[HSE06] CdBi2Te4, sheet: electron affinity (EA) = 4.4 eV
[PBEsol] GaTe, sheet: electron affinity (EA) = 3.8 eV
[HSE06] Bi2Sb2SeTe5, sheet (remark: doubtful): electron affinity (EA) = 4.2 eV
[PBEsol] HfSSe, sheet: electron affinity (EA) = 5.7 eV
[r2SCAN] titanium disulfide, freestanding sheet: electron affinity (EA) = 5.8 eV
[PBEsol] W₂MoS₆, freestanding sheet, +0.5% biaxial strain in its plane: electron affinity (EA) = 4.1 eV
[PBE] Cu2SO4, sheet: electron affinity (EA) = 3.4 eV
[HSE06] ZrSeTe, freestanding sheet (remark: doubtful): electron affinity (EA) = 5.0 eV
[SCAN] SnSSe, freestanding sheet, +1.2% biaxial strain in its plane (remark: doubtful): electron affinity (EA) = 5.1 eV
[r2SCAN] ZrMoS₄, freestanding sheet: electron affinity (EA) = 6.3 eV
[HSE06@PBE] SnSb₂S₂Te₂, freestanding sheet, +1% biaxial strain in its plane (remark: doubtful): electron affinity (EA) = 4.8 eV
[PBE+D3(BJ)] cadmium chloride, freestanding sheet: electron affinity (EA) = 3.9 eV
[PBEsol] Zr₂SSe₃, freestanding sheet: electron affinity (EA) = 5.6 eV
[PBEsol] HfPtSe₂Te₂, freestanding sheet (remark: doubtful): electron affinity (EA) = 4.5 eV
[TPSS] molybdenum diselenide, freestanding sheet: electron affinity (EA) = 3.9 eV
[HSE03] tungsten dioxide, freestanding sheet: electron affinity (EA) = 5.0 eV
[PBEsol] Al₄TeSeS₂, freestanding sheet (remark: doubtful): electron affinity (EA) = 4.1 eV
[PBE] WSSe, freestanding sheet, -2.4% biaxial strain in its plane (remark: doubtful): electron affinity (EA) = 3.8 eV
[HSE06] HfZrSe₄, freestanding sheet (remark: doubtful: the step to a band edge, which was taken from another method's bands, may not hold here): electron affinity (EA) = 4.9 eV
[LDA] Bi₂As₂SeTe₅, freestanding sheet (remark: doubtful): electron affinity (EA) = 4.4 eV
[PBE] MoW₃Se₆Te₂, freestanding sheet, +1% uniaxial strain in its plane, at right angles to a shortest lattice vector (remark: doubtful): electron affinity (EA) = 3.4 eV
[PBEsol] GeSb2Se4, sheet (remark: doubtful): electron affinity (EA) = 4.8 eV
[PBEsol] ZrSSe, freestanding sheet: electron affinity (EA) = 5.4 eV
[PBEsol] InSbTe₃, freestanding sheet (remark: doubtful): electron affinity (EA) = 4.6 eV